Calculated properties

crystal & symmetry & method & result \\
\hline
permingeatite (Cu$_{3}$SbSe$_{4}$) & - & DFT (r2SCAN) & total DOS at the Fermi energy calculated with SOC 0.23 per eV per atom \\
Au$_{2}$TeS & Cm, no. 8 & r²SCAN+rVV10 & total DOS at the Fermi energy calculated with SOC 0.09 per eV per atom \\
tetragonal InTe & - & r²SCAN+rVV10 & total DOS at the Fermi energy calculated with SOC 0.02 per eV per atom \\
Ti3Ta2C4 & C2/m & DFT (r2SCAN) & total DOS at the Fermi energy calculated with SOC 0.28 per eV per atom; binding energy per atom relative to free atoms (SOC included) 7.49 eV/atom \\
PbO$_{2}$ & Pnma, no. 62 & DFT (r2SCAN) & total DOS at the Fermi energy calculated with SOC 0.015 per eV per atom \\
fluorite-type AuIn$_{2}$ & - & DFT (r2SCAN) & total DOS at the Fermi energy calculated with SOC 0.32 per eV per atom \\
Ag2CdGeTe2Se2 & Fmm2 & r²SCAN+rVV10 & total DOS at the Fermi energy calculated with SOC 0.00 per eV per atom \\
Ca$_{3}$Bi$_{2}$O$_{7}$ & Cmc2$_{1}$, no. 36 & DFT (r2SCAN) & total DOS at the Fermi energy calculated with SOC 0.20 per eV per atom \\